compound & space group & case & method & result \\
\hline
ScCo$_{2}$Ga$_{3}$ & P6/mmm & - & GGA-PBEsol & crystallographic density D$_{x}$ 7.22 g/cm³; decomposition energy (negative if stable) 43 meV per atom; density of states at the Fermi energy 0.94 per eV per atom \\
SrPdTeO$_{6}$ & P312 & - & r²SCAN & crystallographic density D$_{x}$ 5.47 g/cm³; decomposition energy (negative if stable) -65 meV per atom; cohesion energy 4.32 eV per atom \\
La$_{7}$TmNb$_{24}$O$_{72}$ & Cm & no spin & r²SCAN & crystallographic density D$_{x}$ 5.18 g/cm³ \\
ZrCl & Fm-3m & no spin & r²SCAN & crystallographic density D$_{x}$ 5.80 g/cm³; cohesion energy 3.89 eV per atom; density of states at the Fermi energy 0.86 per eV per atom \\
Ag$_{2}$CdGeTe$_{2}$Se$_{2}$ & C2 & - & r²SCAN & crystallographic density D$_{x}$ 5.76 g/cm³; decomposition energy (negative if stable) 19 meV per atom; cohesion energy 2.82 eV per atom \\
ZrPtCu$_{4}$ & F-43m & - & r2SCAN+rVV10 & crystallographic density D$_{x}$ 11.28 g/cm³; decomposition energy (negative if stable) -39 meV per atom; cohesion energy 5.21 eV per atom; density of states at the Fermi energy 0.24 per eV per atom \\
BeGa$_{2}$S$_{4}$ & I-4 & - & GGA-PBEsol & crystallographic density D$_{x}$ 3.51 g/cm³; decomposition energy (negative if stable) -13 meV per atom \\
C$_{2}$ONSF & Pca2$_{1}$ & - & r2SCAN+rVV10 & crystallographic density D$_{x}$ 1.88 g/cm³; decomposition energy (negative if stable) 267 meV per atom; cohesion energy 5.02 eV per atom \\
PdRh$_{2}$Te$_{6}$ & C2/m & - & r²SCAN & crystallographic density D$_{x}$ 7.99 g/cm³; decomposition energy (negative if stable) 13 meV per atom; cohesion energy 3.59 eV per atom; density of states at the Fermi energy 0.38 per eV per atom \\
La3SnC & Pm-3m & - & r2SCAN+rVV10 & crystallographic density D$_{x}$ 6.46 g/cm³; decomposition energy (negative if stable) -22 meV per atom; cohesion energy 5.40 eV per atom; density of states at the Fermi energy 0.48 per eV per atom \\
ThNiGe$_{2}$ & Cmcm & - & r²SCAN & crystallographic density D$_{x}$ 9.71 g/cm³; decomposition energy (negative if stable) -42 meV per atom; cohesion energy 5.34 eV per atom; density of states at the Fermi energy 0.31 per eV per atom \\
Hf$_{2}$Ag & I4/mmm & - & r²SCAN & crystallographic density D$_{x}$ 12.64 g/cm³; decomposition energy (negative if stable) -34 meV per atom; cohesion energy 5.35 eV per atom; density of states at the Fermi energy 0.37 per eV per atom \\
Ce$_{3}$CuSi$_{2}$ & Pnma & - & r²SCAN & crystallographic density D$_{x}$ 6.70 g/cm³; decomposition energy (negative if stable) 25 meV per atom; cohesion energy 4.76 eV per atom; density of states at the Fermi energy 1.07 per eV per atom \\
Ba$_{2}$GdMoO$_{6}$ & C2/m & - & r2SCAN+U & crystallographic density D$_{x}$ 6.83 g/cm³; decomposition energy (negative if stable) -18 meV per atom \\
YNi$_{4}$In$_{6}$ & P-6m2 & - & r²SCAN & crystallographic density D$_{x}$ 8.33 g/cm³; decomposition energy (negative if stable) 102 meV per atom; cohesion energy 3.60 eV per atom; density of states at the Fermi energy 0.53 per eV per atom \\
Zr$_{3}$N$_{2}$ & R-3c & no spin & r²SCAN & crystallographic density D$_{x}$ 6.93 g/cm³; cohesion energy 6.91 eV per atom; density of states at the Fermi energy 0.38 per eV per atom \\